Calculated properties

Q: What does r²SCAN give for Sr2CrSbO6 (R-3, No. 148) (remark: the magnetic order is undecided)?
A: The magnetic moment is 0.00 μB per atom.

Task: estimate the r²SCAN result for NaSi2BO6 (P1, No. 1).
Answer: electronic dielectric constant 2.31, lowest optical phonon frequency 59 cm-1, highest Γ-point phonon frequency including LO–TO splitting 1228 cm-1 and width of the range with a negative dielectric constant within the 770–1250 cm⁻¹ window 68 cm-1

Task: estimate the r²SCAN result for MgBe4S5 (I-4, No. 82).
Answer: magnetic moment 0.00 μB per atom

Task: estimate the r²SCAN result for Na5As2H (I41md, No. 109).
Answer: magnetic moment 0.00 μB per atom

Q: What does HSE give for RbCaBi (Pnma, No. 62)?
A: The theoretical E_g is 1.32 eV.

Q: What does r²SCAN give for PrPdCdZn3 (R3m, No. 160)?
A: The atomic volume is 18.2 A^3/atom.

Q: What does r2SCAN+D4 with independent particles and r2SCAN+D4's gap give for WMoS4 (Pmm2)?
A: The high-frequency dielectric constant ε_∞ in the independent-particle approximation is 10.92 and the polarization anisotropy of the absorption onset is 0.76 eV.

Q: What does HSE give for Tl2Ba2O5 (Pnma, No. 62)?
A: The theoretical E_g is 1.25 eV.

Task: estimate the r²SCAN result for LuPdAs (P-62m, No. 189).
Answer: ΔE_f -1.23 eV per atom

Q: What does r2SCAN+D4 give for Cu2IBr (P3m1, No. 156)?
A: The electron effective mass is 0.29 m0.

Q: What does r2SCAN+rVV10 give for ThTaN3 (R-3c)?
A: The theoretical density is 11.61 g/cc and the cohesive energy (E_coh) is 7.57 eV per atom.

Task: estimate the r2SCAN, of the electrons alone result for YScCl3 (C2/m).
Answer: birefringence Δn 0.886 and refraction index 2.567